DFT results

AlBa4La4N3O21Ti7 (P1, #1) (temperature: 1600) was studied in PET-MAD, by classical dynamics at 300 K, where its linear thermal expansion coefficient at 300 K from molecular dynamics with a universal interatomic potential equals 11.6 ppm/°C.